rhombohedral Sr2MgPtO6 in R-3
functional: r²SCAN
Pt spin moment magnitude (with SOC): 0.42 μB
O spin moment magnitude (with SOC): 0.13 μB
net spin magnetisation including spin-orbit coupling: 1.42 μB per formula unit

monoclinic Mg2MnTa2O8 in C2/c
functional: r2SCAN+U
Mn spin moment magnitude (with SOC): 4.22 μB

trigonal SrBiRhO6 in P-31c
functional: r²SCAN
Rh spin moment magnitude (with SOC): 0.88 μB

orthorhombic Tl2CeBr5 in Pnma
functional: r2SCAN+U
Ce spin moment magnitude (with SOC): 0.99 μB
net spin magnetisation including spin-orbit coupling: 0.99 μB per formula unit

hexagonal Ba3SrRe2O9 in P63/m
functional: r²SCAN
Re spin moment magnitude (with SOC): 0.34 μB

HfMoO4 in I41/amd
functional: r2SCAN+U
Mo spin moment magnitude (with SOC): 1.31 μB
net spin magnetisation including spin-orbit coupling: 2.00 μB per formula unit

tetragonal CrAu4 in I4/m
functional: r²SCAN
Cr spin moment magnitude (with SOC): 3.76 μB

monoclinic TlCu(SeO4)(OH) in P21/m
functional: r2SCAN+rVV10
Cu spin moment magnitude (with SOC): 0.69 μB

Gd2Sn2O7 in Fd-3m
functional: r²SCAN
Gd spin moment magnitude (with SOC): 6.82 μB

Ba2CuWO6 in I4/mmm
functional: r²SCAN
Cu spin moment magnitude (with SOC): 0.68 μB

cubic BiNi2O4 in Fd-3m
functional: r²SCAN
Ni spin moment magnitude (with SOC): 1.51 μB
net spin magnetisation including spin-orbit coupling: 3.11 μB per formula unit

TaVO4 in I41md
functional: r2SCAN+U
V spin moment magnitude (with SOC): 1.54 μB
net spin magnetisation including spin-orbit coupling: 2.00 μB per formula unit